Calculated properties

Crystal  Space group  System  Functional  Remark  Result
Mo₃S₆Te₂Ti  P1, #1  neutral Te interstitial, cell size N_atoms = 24  HSE06+D3(BJ)  doubtful: the cells may differ in a second way, such as a distortion that only some of them made, so their differences needn't come from the stated change  DOS within ~0.4 eV of EF 0.247 states/eV per atom
Ag4TeO4S  P213  C substituting for S, 1 in 4  r2SCAN+D3(BJ)-ATM  doubtful: the moment doesn't fit the electron count, so bands are partly filled on this k-mesh  M_tot per cell 1.783 μ_B; largest atomic spin magnetic moment 0.179 μ_B